Calculated properties

Compound  System  Method  Remark  Isotropic ⁶⁷Zn hyperfine coupling [MHz]  Principal ⁶⁷Zn hyperfine value (smallest in size) [MHz]  Principal ⁶⁷Zn hyperfine value (middle in size) [MHz]  Principal ⁶⁷Zn hyperfine value (largest in size) [MHz]
amorphous indium gallium zinc oxide with an atomic ratio of In:Ga:Zn = 1:3:2  Zn atom (neighbours O at 1.92, 1.94 and 2.09 Å; H at 1.66 Å; nearest metal Ga at 2.80 Å; 1.66 Å from the defect) at an O vacancy holding one H (charge 0; as H on metal; the missing O was bonded to 2 Ga and 1 Zn; nearest metals Ga at 1.7 Å, Ga at 1.8 Å, Zn at 2.0 Å, Ga at 3.5 Å and Zn at 3.6 Å)  HSE06 on r²SCAN geometries  not checked against measurements; a learned potential made the glass; the isotropic part lacks core polarization; this form is never the stable one in HSE06  13.9  9.5  13.4  18.7